Calculated properties

Crystal & Space group & System & Functional & Remark & Mean radial shift ⟨Δr⟩ of the defect's first neighbours (negative if inward) [Å] & Greatest distance moved by any host atom [Å] \\
\hline
Ag$_{2}$HgO$_{4}$ & I4$_{1}$/a & neutral oxygen vacancy (V$_\text{O}$), 28-atom supercell & DFT-r2SCAN & - & -0.177 & 0.338 \\
TiNbWRu & Pmmm & neutral W-on-Nb antisite, 32-atom cell & DFT-r2SCAN & - & -0.023 & 0.029 \\
Na$_{4}$CoO$_{4}$ & P-1 & neutral sodium vacancy (V$_\text{Na}$) (site 3 of 4), 36-atom supercell & DFT-r2SCAN & not the ground state & 0.299 & 0.765 \\
Ca$_{2}$Pd$_{4}$Ga$_{3}$Sb & P-4m2 & neutral antisite calcium on the palladium sublattice (Ca$_\text{Pd}$) (site 1 of 3), 30-atom supercell & DFT-r2SCAN & - & 0.279 & 0.291 \\
BaRh6Ge4 & P-6m2 & neutral Ba-on-Rh antisite (5-fold site), 33-atom cell & DFT-r2SCAN & - & 0.346 & 0.506 \\
TaNi & P4/mmm & neutral antisite tantalum on the nickel sublattice (Ta$_\text{Ni}$), 32-atom supercell & DFT-r2SCAN & - & 0.079 & 0.085 \\
Zr2RuGa8 & P4/mmm & neutral Zr vacancy, 44-atom cell & DFT-r2SCAN & - & -0.117 & 0.136 \\
LaIr3Pt2 & P6/mmm & neutral La vacancy, 36-atom cell & DFT-r2SCAN & - & -0.054 & 0.192 \\
ordered Mg$_{0.875}$Zn$_{0.125}$ & P3m1 & neutral zinc vacancy (V$_\text{Zn}$), 72-atom supercell & DFT-r2SCAN & - & 0.031 & 0.040 \\
Y$_{5}$Ir$_{2}$Pb & Fmmm & neutral yttrium vacancy (V$_\text{Y}$) (site 2 of 3), 32-atom supercell & DFT-r2SCAN & - & 0.179 & 0.566 \\
ordered Ge$_{0.75}$Si$_{0.25}$C & P-6m2 & neutral antisite silicon on the germanium sublattice (Si$_\text{Ge}$) (site 2 of 2), 32-atom supercell & r2SCAN+D3(BJ) & - & -0.047 & 0.048 \\
AuCu$_{3}$Sn$_{2}$Bi$_{2}$ & P3m1 & neutral antisite gold on the copper sublattice (Au$_\text{Cu}$) (next to 1 Au, 1 Cu and 6 Sn), 32-atom supercell & DFT-r2SCAN & - & 0.091 & 0.128 \\